According to r2SCAN+rVV10, CsCl-type IrAl (remark: doubtful) has a density of states within about 0.4 eV of the Fermi level of 0.228 states/eV per atom.
According to GGA-PBEsol, a neutral missing nitrogen atom (v_{N}) (site 3 of 3) in trigonal Ti2TaN3 (P-3m1) (48-atom cell) has a density of states within about 0.4 eV of the Fermi level of 0.416 states/eV per atom.
At the revPBE level, triclinic Hf3TiN4 (P-1) (under +1.5% of biaxial strain in the (010) plane ({110} on the underlying cubic axes)) shows a density of states within about 0.4 eV of the Fermi level of 0.379 states/eV per atom.
According to GGA-PBEsol, tetragonal TiVFe2 (P4/mmm) (under +1% of biaxial strain in the (001) plane) has a density of states within about 0.4 eV of the Fermi level of 0.936 states/eV per atom, a spin polarisation near the Fermi level of 38.00 % and a largest spin moment on one atom of 0.561 μB.
According to GGA-PBEsol, hexagonal NbSnS2 (P63/mmc) has a density of states within about 0.4 eV of the Fermi level of 0.322 states/eV per atom.
At the r2SCAN+rVV10+SOC level, monoclinic VMo3S8 (Pm) shows a density of states within about 0.4 eV of the Fermi level of 0.407 states/eV per atom.
According to optB88-vdW, a neutral Pt-on-Te antisite in PtSeTe (P3m1) (27-atom cell) has a density of states within about 0.4 eV of the Fermi level of 0.313 states/eV per atom.
At the WC level, cubic Hf4CN3 (Pm-3m) shows a density of states within about 0.4 eV of the Fermi level of 0.261 states/eV per atom.